Task: estimate the r2SCAN meta-GGA result for Li<sub>2</sub>ZnBr<sub>3</sub>Cl (No. 8).
Answer: atomic volume 26.2 Å^3/atom